Simulation summary

Formula; Space group; Method; Shear modulus μ [GPa]; Modulus of elasticity in tension [GPa]
BSe; R-3m, No. 166; r²SCAN+D4; 38; 91